1. Li8ScO6 in R-3: DFT-HSE06 maximum absolute site-projected moment within O spheres 0.16 Bohr magnetons
2. NaMnGe2Cl8 in P-1: DFT-HSE06 maximum absolute site-projected moment within Mn spheres 3.85 Bohr magnetons
3. triclinic Fe4(P4O13)(PO4)(P2O7) in P-1: DFT-HSE06 maximum absolute site-projected moment within Fe spheres 4.06 Bohr magnetons, maximum absolute site-projected moment within O spheres 0.50 Bohr magnetons
4. Bi3IrO7 in P-1: DFT-HSE06 maximum absolute site-projected moment within Ir spheres 0.77 Bohr magnetons, maximum absolute site-projected moment within O spheres 0.19 Bohr magnetons